Computed values

Co2P2O7 (space group C2/m); HSE06 hybrid DFT; calculated electronic band gap: 4.5 eV
YPdAuAg (space group I-4m2); HSE12s; calculated electronic band gap: 0.0 eV
NbMo2CN2 (space group Amm2, orthorhombic); SevenNet-0 (machine-learned potential); volume: 11 A^3/atom
HfTi2InC (space group P4/mmm, tetragonal); PET-OMat-S (machine-learned potential); ΔEf: -0.5 eV atom⁻¹
Ga3AlAsSb3 (space group Cm, monoclinic), at the lattice parameters of Ga3AlPSb3; HSE06 hybrid DFT; calculated minimum vertical band gap: 0.870 eV
ZnGa2GeO6 (space group P-3m1, trigonal); DFT-LDA; lowest ω_opt(Γ) (< 0 if imaginary): 50.72 cm⁻¹
Ba3Sb2 (space group P-3m1); rev-vdW-DF2; arithmetic mean of the Voigt and Reuss shear moduli: 12.15 GPa; Hill Young's modulus EH: 31.63 GPa; stiffness matrix element C11: 45.59 GPa; stiffness matrix element C12: 23.37 GPa; stiffness matrix element C13: 18.44 GPa
Ni2AuAg (space group Fm-3m), on the lattice of Ni2AuSn; GAM (remark: without LO-TO splitting); ω_max(Γ): 211 cm⁻¹